Computed values

r²SCAN gives the (100) surface of Ti2SiGe3 [C2] (4.3 Å film) a work function φ of 4.55 eV.
GGA-PBEsol predicts that a monoclinic ordered Ta<sub>0.5</sub>Nb<sub>0.5</sub>P(010) slab [#7] (14.1 Å thick) has a work function φ of 3.94 eV.
r²SCAN+rVV10 predicts that the (010) surface of TiTaO4 [Cmmm] (10.1 Å film) has a work function φ of 4.20 eV.
revPBE+SOC gives the (110) surface of TaVC2 [P4/mmm] (10.8 Å film) a work function φ of 3.66 eV.
vdW-DF-C09 gives a 2D slab of monoclinic MoNbS<sub>4</sub> [#12] (1 ML) a work function φ of 6.02 eV.
GGA-PBE gives a slab model of the (001) surface of titanium disilicide (thickness ≈ 8 Å, Nb substituted for the outermost Ti) a work function φ of 3.98 eV.
GGA-PBE gives a ThCr2Si2-type As<sub>2</sub>BaNi<sub>2</sub>(101) slab (7.7 Å thick) a work function φ of 4.00 eV.
GGA-PBE predicts that a monoclinic niobium diarsenide(010) slab [#12] (3.4 Å thick) has a work function φ of 5.02 eV.
PBE+D3(BJ) gives a 2D slab of hexagonal NbSSe [#186] (4 monolayers) (remark: doubtful) a work function φ of 5.63 eV.
r²SCAN+D3(BJ)+SOC gives a rhombohedral dibarium nitride(11-20) slab [#166] (8.1 Å thick) a work function φ of 1.84 eV.
GGA-PBE gives an orthorhombic vanadium-gallium(010) slab [#65] (6.2 Å thick) a work function φ of 4.53 eV.
GGA-PBEsol gives an epsilon-iron monosilicide(001) slab [#198] (8.8 Å thick) (remark: doubtful) a work function φ of 4.65 eV.
GGA-PBEsol gives a slab model of the (10-10) surface of ReSiTi (slab thickness of about 8 Å, indexed in the ordered cell, Re atoms nearest the surface replaced with Mo) a work function φ of 4.50 eV.
GGA-PBE predicts that an orthorhombic GeNiPdSi(010) slab [#26] (11.9 Å thick) has a work function φ of 4.18 eV.
GGA-PBEsol predicts that a half-Heusler titanium nickel tin(110) slab (8.3 Å thick) has a work function φ of 4.30 eV.
GGA-PBEsol predicts that the (110) surface of rock-salt TiN [Fm-3m] (7.4 Å film) has a work function φ of 3.09 eV. When TiN (Fm-3m) is measured, the work function is 3.74 eV.